First-principles data

Compound  Symmetry  System  Functional  Remark  Result
amorphous InGaZnO4 with 6.9 OH per nm²  -  Zn atom (in HOZn; bonded to O, and to 3 O of the surface) of the adsorbed product of the step O-ZnEt* + H2O → O-Zn(OH)* + C2H6 (earlier: ZnEt2 binds at O-H and loses Et as C2H6), coverage 0.86 per nm²  HSE06 ΔSCF on r2SCAN+rVV10 geometries  its lab check passed, but had no case like this; one small patch, and a learned potential made the glass; the surface is metastable, as it has a lower form; its calibration, in a metal, may not carry over; the product may have lower forms  Zn 2p3/2 binding energy (referenced to the vacuum level of the adsorbate-free surface, calibrated to one measured line) 1026.98 eV
ZB gallium monoarsenide  -  V<sub>As</sub> center, charge +3, atom: Ga with 3 As at 2.39 Å, 3.0 Å from the defect  r2SCAN ΔSCF  such values missed their lab check, which had only other elements; one k-point can split like atoms by about 0.3 eV; less sure, as charge may have moved towards the hole  E<sub>B</sub>(Ga 2p) − E<sub>B</sub>(Ga 2p, perfect crystal) 1.19 eV; screening contribution to the Ga 2p binding-energy shift with respect to the pristine crystal -0.04 eV
Al<sub>3</sub>O<sub>3</sub>N glass  -  reaction Al-O + H2O → Al-OH + H-O of one molecule with one Al-O bond, one 1.85 Å bond picked for low TS energy and forming Al–O–Al angles of 132° and 139°, with 4 O and 1 N on the attacked Al and 3 Al on the leaving O  rev-vdW-DF2 on r2SCAN+rVV10 geometries  not checked against measurements; a learned potential made the glass; other bonds change too; the search is unsure in glasses with a metal  reactant complex energy with respect to the isolated molecule and the empty glass 0.09 eV
clean (111) surface of rhodium  -  Cl atom (in Cl2Si; bonded to Si, and to Rh of the surface) of reacted SiH2Cl2 (split into Cl2Si (on Rh) and 2 × H (on Rh)), coverage 1.01 × 10¹⁴ cm⁻²  PBEsol ΔSCF on r2SCAN+rVV10 geometries  its lab check passed, but had no case like this; other products may be lower  binding energy of the Cl 2p3/2 photoemission line (zero at the Fermi level, calibrated using one measured line) 198.82 eV
Σ51 (551)[1-10] symmetric tilt grain boundary in rock-salt MgO  -  -  r2SCAN  a lower structure may exist  minimum Mg-Mg separation 2.70 Å; minimum Mg-O distance 1.96 Å; minimum O-O separation 2.59 Å
PdLi<sub>2</sub>  P6/mmm, No. 191  r2SCAN lattice parameters and atomic positions  LAK  the lattice has imaginary phonons at 295 K in one or more functionals  Sharvin conductance per unit area through the (0001) plane 0.835 ×10¹⁵ S/m²; Sharvin conductance per unit area through the (10-10) plane 0.433 ×10¹⁵ S/m²; Sharvin conductance per unit area through the (11-20) plane 0.419 ×10¹⁵ S/m²; Sharvin conductance per unit area through the (10-11) plane 0.723 ×10¹⁵ S/m²
third transition state in the aqueous cleavage of the Si-Si bond of SiH-Si under the dimer of a nine-atom cage cut from Si(100) and capped with H (a cluster model of silicon) by OH⁻  -  3 further explicit waters, etchant at 1 mol/L, associative path; at this point: H transfer  B3LYP-D4/C-PCM  -  d(Si–Si) for the bond to the leaving group 3.913 Å; imaginary frequency (absolute value) 990 cm⁻¹
the reaction SiCl3* → SiCl2* + Cl* on Ru/Si-terminated CsCl-type RuSi(110)  -  -  optB88-vdW//rev-vdW-DF2  not checked against measurements  energy change of the surface reaction, each species adsorbed on its own 0.44 eV
gas-phase reaction Ti(NMe2)3(Me-amd) → Ti(NMe2)2(Me-amd) + NMe2  -  Me-amd: N,N'-dimethylacetamidinato  a collision-limit estimate on PBE0-D3(BJ)  not checked against measurements  log10 of an upper bound on the high-pressure rate constant in s⁻¹ at 200 °C -7.2; log10 of an upper bound on the high-pressure rate constant in s⁻¹ at 300 °C -2.4; log10 of an upper bound on the high-pressure rate constant in s⁻¹ at 400 °C 1.0
bare tungsten(110)  -  reaction Hf(NMe2)4 → C8H23HfN4* + H* (by C-H scission; Hf(NMe2)4 = tetrakis(dimethylamido)hafnium) at a full inhibitor layer of hexamethyldisilazane (bound by SiMe3(NHSiMe3) → Si2C6H18N* + ½ H2; 2.0 per nm²), less one molecule per cell,, 10 Pa gas pressure, 1.48 nm² cell  transition-state theory on r2SCAN+rVV10  not checked against measurements; other bonds change too; with estimated vibrations  log10(k<sub>rev</sub>/s⁻¹) at 250 °C 0.6; log10 of the reaction probability per surface collision at 250 °C 0.0
Si(111), with one H on each top Si atom  -  etch step (*Si)GeH2(OH) + H2O(g) → *SiH + GeH2(OH)2(g) (H2O breaking the last Ge-Si back bond), 1.15 nm² cell  HSE06-D3(BJ)//r2SCAN+rVV10  its k-points omit Γ, so the gap may be too wide; the reference surface relaxed to a lower form  lowest unoccupied energy level of the slab relative to vacuum after the reaction step and removal of any gaseous product -3.42 eV
tetragonal BaTiO3  P4mm  Si on Ti's site  DD-RSH-CAM  the perfect host is probably unstable at 0 K; the carriers may be the host's own; a charge may not be stable  (2+/0) CTL above the VBM 1.29 eV; (2+/0) CTL below the CBM 3.06 eV